Crystal & Symmetry & Case & Functional & Remark & Result \\
\hline
CaYO$_{2}$Cl & C2/m & iodine replacing chlorine (I$_\text{Cl}$), on 1 of 6 sublattice sites & r²SCAN+D3(BJ)-ATM & doubtful: it includes the strain energy of another functional's geometry & substitution energy 1.17 eV \\
RuPt$_{2}$Al$_{4}$ & R-3m & silver replacing platinum (Ag$_\text{Pt}$), on 1 of 8 sublattice sites & HISS & doubtful & density of states within about 0.4 eV of the Fermi level 0.172 states/eV per atom \\
MgTiTa & P4/nmm & scandium replacing tantalum (Sc$_\text{Ta}$), on 1 of 8 sublattice sites & HSE06 hybrid DFT & - & density of states within about 0.4 eV of the Fermi level 0.687 states/eV per atom \\
Fe$_{2}$PtNi$_{5}$ & Cmmm & - & DFT (PBEsol) & - & density of states within about 0.4 eV of the Fermi level 0.911 states/eV per atom; spin polarisation near the Fermi level -57.79 %; largest spin moment on one atom 2.897 μB \\